{"formula": "a free-standing (001) film of 4 cation layers cut from tetragonal (P42/nmc) HfO2", "case": "indexed on a 3.6 × 3.6 × 5.2 Å cell, bare", "xc": "r²SCAN+rVV10", "remark": "not checked against measurements; it may have no barrier to the lower form; only metastable", "average bond length of 2-fold coordinated surface O [Å]": 2.01, "average net atomic charge (Bader) of surface oxygen with 2 cation neighbors [e]": -1.26, "average bond length of 4-fold coordinated surface O [Å]": 2.24, "average net atomic charge (Bader) of surface oxygen with 4 cation neighbors [e]": -1.33}
{"formula": "free-standing (100) slab of tetragonal (P42/nmc) ZrO2 with 3 cation layers", "case": "indices based on a 3.6 × 3.6 × 5.2 Å unit cell, bare surfaces", "xc": "r²SCAN+rVV10", "remark": "not checked against measurements; the film left that phase as it relaxed, and what it became depends on the search", "avg. O bond length (O CN = 2, lower-E_vac side) [Å]": 1.97, "avg. O Bader charge (bound to 2 cations, lower-E_vac face) [e]": -1.24, "avg. O bond length (O CN = 3, lower-E_vac side) [Å]": 2.14, "avg. O Bader charge (bound to 3 cations, lower-E_vac face) [e]": -1.34}